| Formula | Case | Theory | Remark | Arrhenius E_des for intact molecular desorption at 400 °C [eV] | log₁₀ of the Arrhenius prefactor for desorption of the intact molecule, in s⁻¹, at 400 °C | log10 k_des (k_des in s⁻¹) for desorption of the intact molecule at 250 °C | log10 k_des (k_des in s⁻¹) for desorption of the intact molecule at 400 °C | log10 k_des (k_des in s⁻¹) for desorption of the intact molecule at 550 °C |
|---|---|---|---|---|---|---|---|---|
| amorphous Si3N4 with 4.3 NH2 and 4.3 NH per nm² | MoCl5 adsorbed on a full inhibitor layer of dichlorodimethylsilane (bound by SiMe2Cl2 + H* → SiC2H6Cl* + HCl; 2.6 per nm²), less one molecule per cell,, 1.16 nm² cell | transition-state theory on r2SCAN+rVV10 | not checked against measurements; one patch of a glass that a learned potential made; the slab has a lower form; with estimated vibrations | 1.19 | 19.1 | 7.7 | 10.2 | 11.8 |